Simulation summary

According to HSE06 ΔSCF on r2SCAN+rVV10 geometries, a surface Si atom (bonded to 3 Si, and to Si of the adsorbate; 1.5 Å below the adsorbate-free surface's top heavy atom) beside reacted SiH2 (turned into H3OSi (with OH from the slab, on Si)) on Si(100)-2×1 surface saturated with H–Si–Si–OH dimers, all oriented the same way within a row (coverage 0.85 × 10¹⁴ cm⁻²) (remark: its lab check passed, but had no case like this; the surface is metastable, as it has a lower form; other products may be lower) has an EB(Si 2p3/2) (adsorbate-free surface E_vac = 0, calibrated to one experimental line) of 103.68 eV and a Si 2p3/2 binding energy shift relative to the substrate peak of 0.00 eV.

According to PBEsol ΔSCF on r2SCAN+rVV10 geometries, a surface Si atom (bonded to 3 N, and to C and Mg of the adsorbate; 0.2 Å below the adsorbate-free surface's top heavy atom) beside reacted MgCp2 (split into C5H5Mg (on N and Si) and C5H5 (on Si)) on pristine β-Si3N4(0001) (coverage 0.67 × 10¹⁴ cm⁻²) (remark: its lab check passed, but had no case like this; the surface is metastable, as it has a lower form; other products may be lower) has an EB(Si 2p3/2) (adsorbate-free surface E_vac = 0, calibrated to one experimental line) of 107.25 eV and a Si 2p3/2 binding energy shift relative to the substrate peak of 0.53 eV.

At the PBEsol ΔSCF on r2SCAN+rVV10 geometries level, a surface Si atom (bonded to Si and 2 Ge, and to F of the adsorbate; 0.4 Å below the adsorbate-free surface's top heavy atom; one of 2 alike) beside reacted XeF2 (split into Xe (with no bond to the surface) and 2 × F (on Si)) on bare Si0.5Ge0.5(100), with buckled dimers (p(2×2)) (coverage 0.82 per nm²) (remark: its lab check passed, but had no case like this; one random arrangement of the alloy; other products may be lower) shows an EB(Si 2p3/2) (adsorbate-free surface E_vac = 0, calibrated to one experimental line) of 105.00 eV and a Si 2p3/2 binding energy shift relative to the substrate peak of 0.70 eV.

According to r2SCAN ΔSCF on r2SCAN+rVV10 geometries, a Si atom (in C4H12NO3Si; bonded to 2 H and N, and to O of the surface) of the adsorbed product of the step O-SiH2(NEt2)* + O3 → O-SiH2(NEtCHMe-OOOH)* (earlier: SiH2(NEt2)2 binds at O-H and loses NEt2 as HNEt2) on α-cristobalite SiO2(101) surface with 4.9 single silanol groups per nm² (coverage 0.61 × 10¹⁴ cm⁻²) (remark: its lab check passed, but had no case like this; the product may have lower forms) has an EB(Si 2p3/2) (adsorbate-free surface E_vac = 0, calibrated to one experimental line) of 107.25 eV, a Si 2p3/2 binding energy shift relative to the substrate peak of -1.39 eV, an initial-state term of ΔEB(Si 2p3/2) relative to the substrate line of -1.19 eV and a Si 2p3/2 final-state shift vs. the substrate line of -0.20 eV.